First-principles data

At the harmonic transition-state theory on optB88-vdW//rev-vdW-DF2 level, the loss of one H atom from adsorbed CH₃CH(CH₃)N to the Cu(111) surface, leaving CH₃C(CH₃)N* and H* (remark: the same calculation in rev-vdW-DF2 missed its lab check on barriers) shows a log10 of the forward rate constant in s⁻¹ (200 °C) of 3.7, a log10 of the forward rate constant in s⁻¹ (300 °C) of 5.4, a log10 of the forward rate constant in s⁻¹ (400 °C) of 6.6 and a log10 of the backward rate constant in s⁻¹ (300 °C, per site at unit coverages) of 3.0.
At the ωB97X-D3(BJ) level, gaseous HfCl3(OSiMe3)⁺ (doublet, cation of: trichloro(trimethylsiloxo)hafnium) shows a zero-point energy of 3.178 eV.
According to DFT-r2SCAN, O-deficient site (V_O) with added N close to the a-Al₂O₃/a-InGaZnO₄ interface (2.4 Å from interface 1 on the amorphous InGaZnO₄ side) (remark: one site in one model; not checked against measurements) has a binding energy (positive if bound) relative to a free N atom (charge 0 before and after) of 4.29 eV.
At the RPBE//rev-vdW-DF2 level, the reaction Ir(MeCp)(chd)* → Ir(cyclo[C(CH2)CHCHCHCH])(chd)* + H* on Ir(111) precovered with 7.4 O per nm² (1.61 nm² cell, chd: 1,3-cyclohexadiene) (remark: the barrier may be too high, as the path starts above the reactants' lowest state) shows an energy of the transition state less that on the clean surface, both relative to the gas of 0.64 eV.
At the r²SCAN+rVV10 level, planar-constrained hexagonal h-Al₀.₇₅Sc₀.₂₅N with 16.7% of the cations replaced by Y (pinned to the wurtzite polymorph's (0001) surface mesh, biaxial in-plane strain of +1%, cation disorder from a single Al₂₈Sc₁₂Y₈N₄₈ SQS) shows a mean Bader charge of Al of 2.50 e, a mean Bader charge of Y of 1.94 e, a mean Bader charge of Sc of 1.86 e and a mean Bader charge of N of -2.25 e.
At the PBE0-D3(BJ)//ωB97X-D3(BJ) level, the gas-phase dissociative ionization e⁻ + Al(CH2SiMe3)Cl2 → AlCl2 + CH2SiMe3⁺ (rearranged) + 2 e⁻ (remark: not checked against measurements) shows a thermochemical threshold energy at 0 K of 9.93 eV.
According to HSE06 on r²SCAN geometries, an O atom (bonded to 2 Ga and 1 Zn; 3.88 Å from the defect) at an O vacancy holding two H (charge 0; as two H on metals; the missing O was bonded to 2 In and 2 Zn; nearest metals Zn at 1.8 Å, In at 2.2 Å, In at 2.4 Å, Zn at 3.0 Å and Ga at 3.4 Å) in amorphous In-Ga-Zn oxide (In:Ga:Zn = 1:1:2) (remark: such values missed their lab check; a learned potential made the glass) has a quadrupole coupling C_Q of ¹⁷O of 4.94 MHz.
At the DFT-r2SCAN level, interstitial H in 2H-MoS2 (P63/mmc) (2H polytype, at the measured lattice, charge 0, Cs symmetry, local vibrational mode: the 2nd highest of 3, a bend or wag of H across its bond to S) shows an isotope shift of the harmonic wavenumber (³⁴S in place of ³²S at an S 1.40 Å from the defect's H) of -0.9 cm-1.
According to r²SCAN+rVV10, an inhibitor layer of tris(dimethylamino)(methyl)silane (bound by SiMe(NMe2)3 → SiC5H15N2* + C2H6N*) on clean W(110) (0.7 molecules per nm² in a 1.48 nm² surface cell) has a fraction of the surface covered by the molecules' van der Waals spheres of 0.49, a diameter of the widest opening of 6.8 Å and a mean height of the molecules' top atoms above the surface of 4.7 Å.
According to PBE0-D3(BJ), gaseous TaO(NEtMe)3 has a dipole moment of 3.74 D, a HOMO energy of -5.84 eV, a calculated HOMO-LUMO gap of 5.49 eV, a zero-point energy of 876.7 kJ/mol, a standard entropy at 298 K of 623 J/(mol K) and a harmonic wavenumber of the strongest infrared band of 2988 cm-1.
At the PBEsol ΔSCF on r²SCAN+rVV10 geometries level, an N atom (in N2; bonded to N) of reacted N2O (split into N2 (on Ta) and O (on Ta)) on bare cubic TaN(100), distorted (coverage 0.65 per nm²) (remark: its lab check passed, but had no case like this; the thin slab distorts; the surface is metastable, as it has a lower form; the slab is probably too thin, so it may be 0.4 eV off; other products may be lower) shows a core-level N 1s binding energy (from the Fermi level, calibrated to one measured line) of 399.16 eV and a core-level N 1s binding-energy shift (relative to the substrate's own line) of 0.52 eV.
At the rev-vdW-DF2 level, the band of the rock of CH3 bonded to Si (mixed with the antisymmetric Si-C stretch of CH3 bonded to Si; the 3rd highest in wavenumber of 3 such; one mode per cell) at the reacting site after the step O-H* + SiMe3(NMe2) → O-SiMe2(NMe2)* + CH4 on amorphous SiO₂ surface model (OH coverage = 4.1 nm⁻²) (1.5 nm² supercell) (remark: such values missed their lab check in r2SCAN+rVV10; one small patch, and a learned potential made the glass; the product may have lower forms) shows a harmonic wavenumber of 674 cm-1.
At the transition-state theory on optB88-vdW//r²SCAN+rVV10 level, the reaction N-H* + MoCl5 → N-MoCl4* + HCl at a full inhibitor layer of benzenethiol (bound by PhSH + NH2* → C6H5S* + NH3; 3.4 per nm²), less one molecule per cell, on amorphous Si₃N₄ surface with 4.3 NH₂ nm⁻² and 4.3 NH nm⁻² (supercell area 1.16 nm², p_gas = 10 Pa) (remark: not checked against measurements; from a constrained structure, not a true saddle; its edge-sharing tetrahedra may be unusually reactive; one patch of a glass that a learned potential made; the slab has a lower form; with estimated vibrations) shows a Arrhenius activation energy of the reaction from the adsorbed state (400 °C) of 0.53 eV, a log10 of the rate constant of the reaction from the adsorbed state in s⁻¹ (400 °C) of 9.2 and a log10 of the reaction probability per collision (400 °C) of -0.2.
At the PBEsol + a Boltzmann size-effect model level, SrPt3Al2 (P6/mmm) ((0001) top surface, current in that plane and perpendicular to [11-20], single crystal with fully diffuse surfaces) (remark: not checked against measurements; its bulk resistivity comes from a calculation that missed its lab check; the lattice has imaginary phonons at 295 K in one or more functionals) shows a square-wire resistivity at 295 K (5 nm wide) of 109 μΩ cm, a square-wire resistivity at 295 K (10 nm wide) of 66.5 μΩ cm and a square-wire resistivity at 295 K (20 nm wide) of 45.4 μΩ cm.
According to DFT-HSE06, the W_Hf defect in ordered Hf₀.₅Zr₀.₅O₂ (Pc, no. 7) (ordered phase of the alloy, minimum-energy defect configuration at each q) (remark: not checked against measurements) has a relaxation volume (charge +2, Fermi level at the valence band top) of -3.8 Å³, a relaxation volume (charge +2, Fermi level at the conduction band bottom) of -0.3 Å³, a slope of the formation energy with tensile biaxial strain in the (001) plane (charge +2, Fermi level at the valence band top) of 49 meV/% and a slope of the formation energy with tensile strain under uniaxial stress along [100] (charge +2, Fermi level at the valence band top) of -47 meV/%.
At the HSE06 on r²SCAN geometries level, an O atom (bonded to 1 In, 1 Ga and 1 Zn; 3.19 Å from the defect) at interstitial H (charge -1; as a hydroxyl; nearest metals Ga at 2.4 Å, Zn at 2.7 Å, In at 2.7 Å, Ga at 2.9 Å and Ga at 3.0 Å) in amorphous InGaZnO4 (remark: such values missed their lab check; a learned potential made the glass; metals trap two of the electrons, and in HSE06 such forms are almost never as stable as charge +1; includes a lasting rearrangement of the glass; the sign means little, as η is near 1) shows a quadrupole coupling C_Q of ¹⁷O of 4.55 MHz.